When trigonal Au₂Ti₄N₃ (gold titanium nitride) (space group P3̄m1) is calculated with r2SCAN, quasi-harmonic to first order, the c-axis CTE at 300 K (r2SCAN) is 8.0 ppm/K.